Calculated properties

- zirconium disilicide in Cmcm, orthorhombic, Ge diffusion via vacancies, on Si's site, paired with a vacancy of Si, axes c < a < b, rich limits set by the pure elements or spontaneous vacancies, ignoring other compounds: RPBE on r²SCAN geometries (remark: the same calculation in r2SCAN missed its lab check; diffusion in real samples may be far faster) activation energy of diffusion with equilibrium vacancies, Zr-rich 1.06 eV, activation energy of diffusion with equilibrium vacancies, Si-rich 1.89 eV
- hafnium diboride in P6/mmm, hexagonal, Sc diffusion via vacancies, on Hf's site, paired with a vacancy of Hf, rich limits set by the pure elements or spontaneous vacancies, ignoring other compounds: RPBE on r²SCAN geometries (remark: the same calculation in r2SCAN missed its lab check; may not be converged with the cell's size; diffusion in real samples may be far faster) activation energy of diffusion with equilibrium vacancies, Hf-rich 10.70 eV, activation energy of diffusion with equilibrium vacancies, B-rich 7.77 eV
- osmium in P63/mmc, hexagonal, Rh diffusion via vacancies, on Os's site, paired with a vacancy of Os: RPBE on r²SCAN geometries (remark: the same calculation in r2SCAN missed its lab check on differences between solutes) Ea for diffusion, equilibrium cv 5.88 eV, Q at fixed vacancy concentration 2.81 eV
- tantalum(IV) carbide in Fm-3m, cubic, Hf diffusion via vacancies, on Ta's site, paired with a vacancy of Ta, rich limits set by the pure elements or spontaneous vacancies, ignoring other compounds: optB86b-vdW on r²SCAN geometries (remark: the same calculation in r2SCAN missed its lab check; diffusion in real samples may be far faster) activation energy of diffusion with equilibrium vacancies, Ta-rich 8.65 eV, activation energy of diffusion with equilibrium vacancies, C-rich 8.05 eV
- Ni3Si in Pm-3m, Sn migration by the vacancy mechanism, starting from Sn on Ni's site and a vacancy of Ni, whose lowest pair has Sn moved to Si's site, rich limits set by the pure elements or spontaneous vacancies, ignoring other compounds: RPBE on r²SCAN geometries (remark: the same calculation in r2SCAN missed its lab check; an upper bound; diffusion in real samples may be far faster) activation energy of diffusion with equilibrium vacancies, Ni-rich 1.97 eV, activation energy of diffusion with equilibrium vacancies, Si-rich 1.40 eV
- OsAl in Pm-3m, Fe migration by the vacancy mechanism, on Al's site, paired with a vacancy of Al, rich limits set by the pure elements or spontaneous vacancies, ignoring other compounds: PBEsol on r²SCAN geometries (remark: the same calculation in r2SCAN missed its lab check; diffusion in real samples may be far faster) activation energy of diffusion with equilibrium vacancies, Os-rich 6.58 eV, activation energy of diffusion with equilibrium vacancies, Al-rich 7.29 eV
- ruthenium monoaluminide in Pm-3m, cubic, In diffusion via vacancies, on Al's site, paired with a vacancy of Al, rich limits set by the pure elements or spontaneous vacancies, ignoring other compounds: optB86b-vdW on r²SCAN geometries (remark: the same calculation in r2SCAN missed its lab check; a structure wasn't relaxed in its final electronic state; an upper bound; the vacancy wasn't relaxed in its final electronic state; diffusion in real samples may be far faster) activation energy of diffusion with equilibrium vacancies, Ru-rich 5.27 eV, activation energy of diffusion with equilibrium vacancies, Al-rich 6.53 eV
- TaN in P-6m2, Ir migration by the vacancy mechanism, on N's site, paired with a vacancy of N, rich limits set by the pure elements or spontaneous vacancies, ignoring other compounds: RPBE on r²SCAN geometries (remark: the same calculation in r2SCAN missed its lab check; diffusion in real samples may be far faster) activation energy of diffusion with equilibrium vacancies, Ta-rich 4.63 eV, activation energy of diffusion with equilibrium vacancies, N-rich 6.52 eV
- Hf in P63/mmc, Sn migration by the vacancy mechanism, on Hf's site, paired with a vacancy of Hf: RPBE on r²SCAN geometries (remark: the same calculation in r2SCAN missed its lab check on differences between solutes) Ea for diffusion, equilibrium cv 3.05 eV, Q at fixed vacancy concentration 0.81 eV
- CoSi2 in Fm-3m, Fe migration by the vacancy mechanism, on Co's site, paired with a vacancy of Co, rich limits set by the pure elements or spontaneous vacancies, ignoring other compounds: r²SCAN (remark: this method missed its lab check; an upper bound; a lower path may be missing; diffusion in real samples may be far faster) activation energy of diffusion with equilibrium vacancies, Co-rich 4.28 eV, activation energy of diffusion with equilibrium vacancies, Si-rich 3.05 eV
- rhodium monosilicide in Pnma, orthorhombic, Pd diffusion via vacancies, on Rh's site, paired with a vacancy of Rh, axes b < a < c, rich limits set by the pure elements or spontaneous vacancies, ignoring other compounds: optB86b-vdW on r²SCAN geometries (remark: the same calculation in r2SCAN missed its lab check; an upper bound; diffusion in real samples may be far faster) activation energy of diffusion with equilibrium vacancies, Rh-rich 5.45 eV, activation energy of diffusion with equilibrium vacancies, Si-rich 3.89 eV
- molybdenum monocarbide in P-6m2, hexagonal, Mn diffusion via vacancies, on Mo's site, paired with a vacancy of Mo, rich limits set by the pure elements or spontaneous vacancies, ignoring other compounds: r²SCAN (remark: this method missed its lab check; diffusion in real samples may be far faster) activation energy of diffusion with equilibrium vacancies, Mo-rich 8.66 eV, activation energy of diffusion with equilibrium vacancies, C-rich 8.23 eV
- ScAl in Pm-3m, Ca migration by the vacancy mechanism, on Sc's site, paired with a vacancy of Sc, rich limits set by the pure elements or spontaneous vacancies, ignoring other compounds: r²SCAN (remark: this method missed its lab check; the whole cell distorts, so it may depend on the cell's size; an upper bound; diffusion in real samples may be far faster) activation energy of diffusion with equilibrium vacancies, Sc-rich 2.90 eV, activation energy of diffusion with equilibrium vacancies, Al-rich 1.91 eV
- Ni2Al3 in P-3m1, trigonal, Mg diffusion via vacancies, on Al's site, paired with a vacancy of Al, rich limits set by the pure elements or spontaneous vacancies, ignoring other compounds: RPBE on r²SCAN geometries (remark: the same calculation in r2SCAN missed its lab check; an upper bound; diffusion in real samples may be far faster) activation energy of diffusion with equilibrium vacancies, Ni-rich 2.43 eV, activation energy of diffusion with equilibrium vacancies, Al-rich 3.42 eV
- AuAl2 in Fm-3m, In migration by the vacancy mechanism, on Al's site, paired with a vacancy of Al, rich limits set by the pure elements or spontaneous vacancies, ignoring other compounds: optB86b-vdW on r²SCAN geometries (remark: the same calculation in r2SCAN missed its lab check; diffusion in real samples may be far faster) activation energy of diffusion with equilibrium vacancies, Au-rich 1.81 eV, activation energy of diffusion with equilibrium vacancies, Al-rich 2.47 eV
- Ti2AlC in P63/mmc, hexagonal, Sc diffusion via vacancies, on Al's site, paired with a vacancy of Al: r²SCAN (remark: this method missed its lab check; a structure wasn't relaxed in its final electronic state; diffusion in real samples may be far faster) equilibrium-vacancy diffusion activation energy with μ_Al set to bulk Al 4.05 eV
- RhAl in Pm-3m, Cu migration by the vacancy mechanism, on Rh's site, paired with a vacancy of Rh, rich limits set by the pure elements or spontaneous vacancies, ignoring other compounds: r²SCAN (remark: this method missed its lab check; an upper bound; diffusion in real samples may be far faster) activation energy of diffusion with equilibrium vacancies, Rh-rich 5.25 eV, activation energy of diffusion with equilibrium vacancies, Al-rich 3.47 eV
- HfN in Fm-3m, Cd migration by the vacancy mechanism, on N's site, paired with a vacancy of N, rich limits set by the pure elements or spontaneous vacancies, ignoring other compounds: optB86b-vdW on r²SCAN geometries (remark: the same calculation in r2SCAN missed its lab check; diffusion in real samples may be far faster) activation energy of diffusion with equilibrium vacancies, Hf-rich 2.95 eV, activation energy of diffusion with equilibrium vacancies, N-rich 4.61 eV
- niobium(III) nitride in P-6m2, hexagonal, Sn diffusion via vacancies, on Nb's site, paired with a vacancy of Nb, rich limits set by the pure elements or spontaneous vacancies, ignoring other compounds: r²SCAN (remark: this method missed its lab check; diffusion in real samples may be far faster) activation energy of diffusion with equilibrium vacancies, Nb-rich 6.56 eV, activation energy of diffusion with equilibrium vacancies, N-rich 3.90 eV
- Ru2Al3 in I4/mmm, tetragonal, Re diffusion via vacancies, on Ru's site, paired with a vacancy of Ru, rich limits set by the pure elements or spontaneous vacancies, ignoring other compounds: r²SCAN (remark: this method missed its lab check; diffusion in real samples may be far faster) activation energy of diffusion with equilibrium vacancies, Ru-rich 5.48 eV, activation energy of diffusion with equilibrium vacancies, Al-rich 3.56 eV
- HfC in Fm-3m, Cd migration by the vacancy mechanism, on Hf's site, paired with a vacancy of Hf, rich limits set by the pure elements or spontaneous vacancies, ignoring other compounds: r²SCAN (remark: this method missed its lab check; a lower resting form isn't counted; a lower path may be missing; diffusion in real samples may be far faster) activation energy of diffusion with equilibrium vacancies, Hf-rich 10.29 eV, activation energy of diffusion with equilibrium vacancies, C-rich 8.85 eV
- scandium trialuminide in Pm-3m, cubic, Os diffusion via vacancies, on Al's site, paired with a vacancy of Al, rich limits set by the pure elements or spontaneous vacancies, ignoring other compounds: RPBE on r²SCAN geometries (remark: the same calculation in r2SCAN missed its lab check; diffusion in real samples may be far faster) activation energy of diffusion with equilibrium vacancies, Al-rich 3.45 eV, activation energy of diffusion with equilibrium vacancies, Sc-rich 2.87 eV
- pentatitanium trisilicide in P63/mcm, hexagonal, vanadium diffusion via vacancies, on Ti's site, paired with a vacancy of Ti, rich limits set by the pure elements or spontaneous vacancies, ignoring other compounds: RPBE on r²SCAN geometries (remark: the same calculation in r2SCAN missed its lab check; diffusion in real samples may be far faster) activation energy of diffusion with equilibrium vacancies, Ti-rich 5.53 eV, activation energy of diffusion with equilibrium vacancies, Si-rich 4.33 eV
- Ta2AlC in P63/mmc, Be migration by the vacancy mechanism, on Al's site, paired with a vacancy of Al: RPBE on r²SCAN geometries (remark: the same calculation in r2SCAN missed its lab check; diffusion in real samples may be far faster) equilibrium-vacancy diffusion activation energy with μ_Al set to bulk Al 3.43 eV
- Nb2N in P-31m, Mg migration by the vacancy mechanism, on Nb's site, paired with a vacancy of Nb, rich limits set by the pure elements or spontaneous vacancies, ignoring other compounds: PBEsol on r²SCAN geometries (remark: the same calculation in r2SCAN missed its lab check; diffusion in real samples may be far faster) activation energy of diffusion with equilibrium vacancies, Nb-rich 6.43 eV, activation energy of diffusion with equilibrium vacancies, N-rich 4.82 eV
- zirconium in P63/mmc, hexagonal, Pd diffusion via vacancies, on Zr's site, paired with a vacancy of Zr: optB86b-vdW on r²SCAN geometries (remark: the same calculation in r2SCAN missed its lab check on differences between solutes) Ea for diffusion, equilibrium cv 2.88 eV, Q at fixed vacancy concentration 0.71 eV
- ruthenium monosilicide in Pm-3m, cubic, Co diffusion via vacancies, on Ru's site, paired with a vacancy of Ru, rich limits set by the pure elements or spontaneous vacancies, ignoring other compounds: PBEsol on r²SCAN geometries (remark: the same calculation in r2SCAN missed its lab check; an upper bound; diffusion in real samples may be far faster) activation energy of diffusion with equilibrium vacancies, Ru-rich 5.11 eV, activation energy of diffusion with equilibrium vacancies, Si-rich 4.19 eV
- trimolybdenum silicide in Pm-3n, cubic, Rh diffusion via vacancies, on Mo's site, paired with a vacancy of Mo, rich limits set by the pure elements or spontaneous vacancies, ignoring other compounds: RPBE on r²SCAN geometries (remark: the same calculation in r2SCAN missed its lab check; an upper bound; diffusion in real samples may be far faster) activation energy of diffusion with equilibrium vacancies, Mo-rich 4.02 eV, activation energy of diffusion with equilibrium vacancies, Si-rich 3.61 eV
- molybdenum hemicarbide in Pbcn, orthorhombic, Sc diffusion via vacancies, on Mo's site, paired with a vacancy of Mo, axes a < c < b, rich limits set by the pure elements or spontaneous vacancies, ignoring other compounds: RPBE on r²SCAN geometries (remark: the same calculation in r2SCAN missed its lab check; diffusion in real samples may be far faster) activation energy of diffusion with equilibrium vacancies, Mo-rich 5.01 eV, activation energy of diffusion with equilibrium vacancies, C-rich 4.73 eV
- wolfram in Pm-3n, cubic, Hf diffusion via vacancies, on W's site, paired with a vacancy of W: optB86b-vdW on r²SCAN geometries (remark: the same calculation in r2SCAN missed its lab check on differences between solutes) Ea for diffusion, equilibrium cv 6.52 eV, Q at fixed vacancy concentration 2.92 eV
- metallic rhodium in Fm-3m, cubic, Ca diffusion via vacancies, on Rh's site, paired with a vacancy of Rh: PBEsol on r²SCAN geometries (remark: the same calculation in r2SCAN missed its lab check on differences between solutes) Ea for diffusion, equilibrium cv 3.63 eV, Q at fixed vacancy concentration 1.47 eV
- zirconium(III) nitride in Fm-3m, cubic, Os diffusion via vacancies, on Zr's site, paired with a vacancy of Zr, rich limits set by the pure elements or spontaneous vacancies, ignoring other compounds: PBEsol on r²SCAN geometries (remark: the same calculation in r2SCAN missed its lab check; a structure wasn't relaxed in its final electronic state; diffusion in real samples may be far faster) activation energy of diffusion with equilibrium vacancies, Zr-rich 5.84 eV, activation energy of diffusion with equilibrium vacancies, N-rich 2.86 eV